Calculated properties

| Crystal | Space group | Case | Theory | Remark | Defect formation energy [eV] |
|---|---|---|---|---|---|
| Ti7Bi | #139 | neutral vacant Ti site (next to 2 Bi and 10 Ti), 32-atom cell, Bi-rich | HSE | doubtful: it includes the strain energy of another functional's geometry | 1.86 |